compound  system  theory  remark  log10 of the net rate per site in s⁻¹, ignoring competing reactions (150 °C)  log10 of the net rate per site in s⁻¹, ignoring competing reactions (250 °C)  log10 of the net rate per site in s⁻¹, ignoring competing reactions (350 °C)
a-HfO2 (6.7 OH/nm²)  reaction O-H* + InMe3 → O-InMe2* + CH4 (InMe3 = trimethylindium) at a full inhibitor layer of (dimethylamino)trimethylsilane (bound by SiMe3(NMe2) + H* → SiC3H9* + C2H7N; 2.5 per nm²), less one molecule per cell,, surface cell area 1.19 nm², p = 10 Pa  transition-state theory on optB88-vdW//r2SCAN+rVV10  not checked against measurements; one patch of a glass that a learned potential made; with estimated vibrations  2.0  1.1  0.5